According to r2SCAN, interstitial H near the interface of SiO2 on 4H-SiC(11-20) (6.8 Å into the 4H-SiC from interface 1, bonded to 1 C + 1 Si at charge +1, bonded to 4 Si at charge -1) (remark: one site in one model; its depth differs with its charge; the same calculation in HSE06 missed its lab check) has an effective electron correlation energy, U_eff, of the defect in charge state 0 of -1.10 eV.